First-principles data

tetragonal ZnIn$_2$SiAs$_4$ (#121) was studied in r2SCAN meta-GGA, where its E$_f$ equals -0.31 eV atom⁻¹.